Computed values

| crystal | space group | theory | result |
|---|---|---|---|
| La₂MgPd₅ | I4mm, No. 107 | r²SCAN | free-carrier plasma energy without interband screening 3.05 eV; minimum unscreened plasma energy over polarizations 2.85 eV; lowest bulk plasmon energy 10.78 eV; plasmonic quality factor −ε1/ε2 at 633 nm 0.05; total solar absorptance of an opaque surface 46 %; fraction of daylight transmitted by a 10-nm-thick film 33 % |
| C₇H₄BrNO₃ | P2₁/c, No. 14 | r²SCAN+rVV10 | E_form -0.10 eV/atom |
| MgMn₄S₈ | F-43m, No. 216 | r²SCAN | plasma energy ħω_p 2.13 eV; √⟨v_F²⟩ 3.39 ×10⁵ m/s; bulk resistivity × electron mean free path 38.1 ×10⁻¹⁶ Ω m²; charge-current spin polarization Pj 100 % |
| TiFeZn | I4mm, No. 107 | r²SCAN | magnetic moment at the Ti site -0.83 μ_B; magnetic moment at the Fe site 2.35 μ_B; magnetic moment at the Zn site -0.06 μ_B |